First-principles data

With rev-vdW-DF2, we obtain for the reaction SiHCl3* → SiHCl2* + Cl* on Si-terminated NbSi2(10-12) precovered with 16.3 F per nm² (1.53 nm² cell) (remark: the layer has a lower arrangement that the search missed; the barrier may be too high, as the path starts above the reactants' lowest state; the surface itself rearranges; the layer rearranges into a higher form than its reference, and a lower one may exist; may include a further rebuilding of the surface) a r(Si···Cl) of the scissile bond in the transition structure of 2.54 Å, a magnitude of the imaginary frequency at the transition state in the rigid-slab approximation of 166 cm⁻¹, a q_Bader(ads) at the TS of -0.18 e and a ZPE difference between transition state and initial state of -0.03 eV.
With rev-vdW-DF2, we obtain for SiH3Cl* → SiH3* + Cl* on Ni/Si-terminated NiSi(111) with 1.9 Me-amd per nm² (1.54 nm² cell, Me-amd: N,N'-dimethylacetamidinate) (remark: the saddle has no imaginary mode on a rigid slab; the layer rearranges into a higher form than its reference, and a lower one may exist; the search may have missed a lower arrangement of the layer; a lower path, on which other bonds change too, may exist; the barrier may be too low, as DFT didn't follow the whole path; getting through the layer probably has a higher barrier) a r(Si···Cl) of the scissile bond in the transition structure of 3.86 Å, a q_Bader(ads) at the TS of -0.82 e and a ZPE difference between transition state and initial state of -0.03 eV.
With rev-vdW-DF2, we obtain for the reaction SiHCl3* → SiHCl2* + Cl* on Co/Si-terminated CoSi(100) precovered with 3.4 CH2CHCH2 per nm² (1.17 nm² cell) (remark: the barrier may be too high, as the path starts above the reactants' lowest state; the layer rearranges into a higher form than its reference, and a lower one may exist; the barrier may be too low, as DFT didn't follow the whole path) a r(Si···Cl) of the scissile bond in the transition structure of 3.02 Å, a magnitude of the imaginary frequency at the transition state in the rigid-slab approximation of 3 cm⁻¹, a q_Bader(ads) at the TS of -0.74 e and a ZPE difference between transition state and initial state of 0.00 eV.